Computed values

Task: estimate the MACE-MPA-0+D3(BJ) (machine-learned potential) result for ZnHgSSe (P3m1).
Answer: volume 24.3 Å³ per atom